First-principles data

orthorhombic scandium digermanide (ScGe2) (Cmcm) by r2SCAN meta-GGA → cell volume per atom 18 Å3/atom
monoclinic Ca4MnHgO6 (calcium manganese mercury oxide) (C2/m) by r²SCAN+rVV10 → largest local magnetic moment (spin contribution) 4.289 Bohr magnetons
cubic perovskite strontium metasilicate, Re on the Si site, 1 in 8 by DFT (PBEsol) → net magnetic moment of the simulation cell (spin only) 3 Bohr magnetons, largest local magnetic moment (spin contribution) 1.489 Bohr magnetons
triclinic Ag1 Al4 Au3 S2 Te6 (P1) by r2SCAN meta-GGA → directional harmonic mean hole mass ⟨1/m_h*⟩⁻¹ 0.386 mₑ
orthorhombic plutonium(III) bromide (PuBr3) (Cmcm), two-dimensional (2D) nanosheet, 2 layers by LDA+U → CBM depth below vacuum 5.2 eV
hexagonal Al1 C2 Ge1 Nb4 (P-6m2), neutral Nb vacancy defect (site 2 of 2), 32-atom cell by HSE06 hybrid DFT → density of states N(E) averaged over approximately E_F ± 0.4 eV 0.369 states/eV per atom
Pd3CuGa2 (P4/mmm), (101) surface, 11.7 Å film by DFT (PBEsol) → γ_surf 1.6 J/m²
monoclinic intermetallic AgAu3Cu2Sn2 (Pm) by r2SCAN meta-GGA → lattice parameter a 5.470 Å, unit-cell parameter b 4.149 Å, c-axis length 6.522 Å
orthorhombic dimagnesium silicide (Mg2Si) (Pnma) by rev-vdW-DF2 → density of states N(E) averaged over approximately E_F ± 0.4 eV 0.202 states/eV per atom
monoclinic silver(I) carbonate (Ag2CO3) (P2_1/m), Co on the C site, 1 in 6 by r²SCAN+rVV10 (remark: doubtful: the moment doesn't fit the electron count, so bands are partly filled on this k-mesh) → net magnetic moment of the simulation cell (spin only) 4 Bohr magnetons, largest local magnetic moment (spin contribution) 2.724 Bohr magnetons
tetragonal Zr8Si (zirconium silicide) (I4/mmm), (001)-oriented surface, 8.4 Å film by r2SCAN meta-GGA → γ_surf 1.6 J/m²
trigonal Nb1 S5 Te3 W3 (P3m1), neutral antisite W on the Te sublattice (site 1 of 3), 36-atom cell by r²SCAN+rVV10 → density of states N(E) averaged over approximately E_F ± 0.4 eV 0.380 states/eV per atom